Calculated properties

Calculations on the (110) surface of ZnTiN2 (space group Pna21) with DFT-r2SCAN (remark: may be polar) yield a surface energy γ of 1.82 J m-2.
Calculations on MoOs3 (space group P63/mmc) with G0W0@r2SCAN yield an inelastic lifetime τ of 2 eV electrons in the G0W0 approximation of 11.6 fs, an inelastic mean free path of electrons at 2 eV from one-shot GW of 6.0 nm, an inelastic mean free path of electrons at 5 eV from one-shot GW of 1.8 nm, a τ_h at 2 eV (G₀W₀) of 7.0 fs and a hot-hole inelastic mean free path λ_h at 2 eV from one-shot GW of 2.6 nm.
Calculations on MgZn2BeO4 (space group I-42m) with DFT-r2SCAN yield a lattice thermal conductivity along the most conductive direction at room temperature (BTE, r2SCAN) of 30.18 W/m·K.
With DFT-HSE06, we obtain for ordered MgSe0.5S0.5 (space group P-4m2, no. 115) an E_f of -1.48 eV per atom.
Calculations on a (100)-oriented surface of LaCoSi3 (space group I4mm, no. 107) (without spin polarization) with DFT-r2SCAN yield a workfunction of 3.85 eV.
Calculations on lautite (CuAsS) with r2SCAN+rVV10 yield a ρ of 4.96 g/cm3, an energy relative to competing phases of -10 meV per atom, a cohesive energy per atom of 3.66 eV per atom and a total density of states (TDOS) at E_F of 0.02 per eV per atom. Experiment gives CuAsS (lautite, Pna21) a density of 4.9 g/cm³.
With DFT-r2SCAN, we obtain for TbAu2TlAs2 (space group P63/mmc) a volume per atom of 24.2 Å³ per atom.
Calculations on Sc2Zr (space group C2/m) with DFT-r2SCAN yield a volume per atom of 24.2 Å³ per atom.
Calculations on BiCo2BP2O10 (space group P21/m, no. 11) with r2SCAN+U yield a net magnetization of 0.00 Bohr magnetons per atom.
Calculations on olivine lithium manganese(II) phosphate with r2SCAN+U yield a shear modulus G of 46 GPa and a Young modulus of 119 GPa.
Calculations on a (150)-oriented surface of orthorhombic molybdenum monoboride with DFT-r2SCAN yield a surface energy γ of 3.03 J m-2.
With DFT-PBEsol, we obtain for Sr3Zn4Al2 (space group C2/m, no. 12) a shear modulus G of 21 GPa and a Young modulus of 54 GPa.
With r2SCAN+DMFT at 600 K with a fixed double counting, paramagnetic, from the conductivity under 0.5 eV, we obtain for FeCo2 (space group P4/mmm) a plasma energy from the DMFT conductivity integrated up to 0.5 eV of 5.48 eV.
Calculations on a (110)-oriented surface of ScZrN2 (space group P4/mmm, no. 123) with DFT-r2SCAN yield a workfunction of 2.04 eV.
With r2SCAN+rVV10, we obtain for MgB4 (space group Pnma) (remark: with a line 82% as strong at 1133 cm⁻¹) a Raman shift of the strongest line from 700 to 1400 cm⁻¹ of 959 cm⁻¹.
With DFT-r2SCAN, we obtain for a (131)-oriented surface of Hf2Zn3 (space group Cmcm, no. 63) a surface energy γ of 1.67 J m-2.